First-principles data

r2SCAN predicts that ZnCdGa2O5 (space group R3m) (2:2 superlattice) has a formation energy from the elements of -1.71 eV per atom. PET-OMat-S (machine-learned potential) predicts that Ta6FeRu (space group Amm2) (1 + 1 superlattice) has a formation energy from the elements of -0.11 eV per atom. r²SCAN+SOC gives Sc2RuCu (space group Fm-3m) (remark: doubtful: it includes the strain energy of another functional's geometry) a formation energy from the elements of -0.49 eV per atom. PBEsol gives W8CoNi (space group P4/m) (1:1 superlattice) a formation energy from the elements of 0.21 eV per atom.